compound & space group & case & functional & remark & defect formation enthalpy ΔHf [eV] \\
\hline
Mg3BN3 (magnesium boronitride) & No. 123 & neutral magnesium vacancy defect (4-fold site), relative to the pure elements, supercell of 56 atoms & HSE06 hybrid DFT & doubtful: it includes the strain energy of another functional's geometry & 5.3 \\
CaLa4Te5 & No. 87 & neutral nitrogen interstitial, relative to the pure elements, supercell of 30 atoms & r2SCAN meta-GGA & - & -1.8 \\
MgAg3Ga3 & R-3 & neutral Mg interstitial, 28-atom cell, from the pure elements & BEEF-vdW & doubtful: it includes the strain energy of another functional's geometry & -0.8 \\
SrCa3Zn & No. 8 & neutral zinc-on-strontium antisite defect (12-fold site), relative to the pure elements, supercell of 30 atoms & r2SCAN meta-GGA & - & 0.7 \\
In2Ga2Se3Te & Pm & neutral Ga vacancy (site 4 of 4), 32-atom cell, from the pure elements & r2SCAN+rVV10 & - & 1.9 \\
AgCuS6 & No. 2 & neutral silver-on-copper antisite defect, relative to the pure elements, supercell of 32 atoms & DFT-LDA & doubtful: it includes the strain energy of another functional's geometry & 0.3 \\
Ba2La2NiTe2O12 & R-3 & neutral O vacancy (next to 1 Te), 38-atom cell, from the pure elements & GGA-PBEsol & - & 2.3 \\
NbW2S3Se3 & No. 156 & neutral sulfur vacancy defect (site 3 of 3), relative to the pure elements, supercell of 36 atoms & rVV10 & - & 3.6 \\
Zn6S2Se3Te & P-4m2 & neutral Zn vacancy (site 3 of 3), 24-atom cell, from the pure elements & GGA-PBEsol & - & 3.5 \\
TiMnTe4 & No. 164 & neutral manganese vacancy defect, relative to the pure elements, supercell of 24 atoms & r2SCAN+rVV10 & - & 2.7 \\
In6GaNAs6 & No. 1 & neutral arsenic vacancy defect (site 5 of 6), relative to the pure elements, supercell of 42 atoms & DFT-LDA & doubtful: it includes the strain energy of another functional's geometry & 1.6 \\
La2PtZn3Ga4 & No. 115 & neutral native gallium interstitial, relative to the pure elements, supercell of 30 atoms & optPBE-vdW & doubtful: it includes the strain energy of another functional's geometry & 2.0 \\
V3AlC2 & No. 194 & neutral aluminum-on-vanadium antisite defect (3-fold site), relative to the pure elements, supercell of 48 atoms & HSE06 hybrid DFT & doubtful: it includes the strain energy of another functional's geometry & 1.7 \\
In5NP4 & No. 8 & neutral native indium interstitial, relative to the pure elements, supercell of 30 atoms & PET-OMat-S+D3(BJ) (machine-learned potential) & - & 0.5 \\
Fe4CoAl2 & No. 166 & neutral iron-on-cobalt antisite defect, relative to the pure elements, supercell of 28 atoms & MACE-MPA-0 (machine-learned potential) & - & 0.3 \\
famatinite-type InGa3P4 & I-42m & neutral In vacancy, 32-atom cell, from the pure elements & GGA-PBEsol & doubtful & 4.0 \\
Ca3Cu2O4Br2 & No. 139 & neutral calcium vacancy defect (8-fold site), relative to the pure elements, supercell of 33 atoms & MACE-MPA-0 (machine-learned potential) & doubtful: it includes the strain energy of another functional's geometry & 5.8 \\
ordered Sn1.5GeSi0.5N4 & No. 8 & neutral germanium-on-tin antisite defect (4-fold site), relative to the pure elements, supercell of 28 atoms & DFT-LDA & doubtful: it includes the strain energy of another functional's geometry & -0.1 \\
Hf3Ru4Al & No. 166 & neutral aluminum-on-hafnium antisite defect (14-fold site), relative to the pure elements, supercell of 32 atoms & r2SCAN+SOC & doubtful: it includes the strain energy of another functional's geometry & 0.7 \\
Sr8PtBi5 & I-4 & neutral Bi vacancy (site 2 of 2), 28-atom cell, from the pure elements & GGA-PBEsol & - & 1.3 \\
GeSi11 & No. 157 & neutral germanium-on-silicon antisite defect (site 2 of 5), supercell size: 36 atoms, chemical potential limit: Ge-rich & GGA-PBEsol & - & 0.1 \\
Y2Rh5P2 & No. 123 & neutral yttrium vacancy defect (16-fold site), relative to the pure elements, supercell of 36 atoms & PET-OMat-S (machine-learned potential) & - & 4.4 \\
WMo2Al & Fm-3m & neutral Mo-on-Al antisite, 32-atom cell, from the pure elements & SevenNet-l3i5 (machine-learned potential) & - & 0.1 \\
Ag7Al & No. 225 & neutral aluminum vacancy defect, supercell size: 32 atoms, chemical potential limit: Al-rich & PET-OMat-S (machine-learned potential) & - & 1.2 \\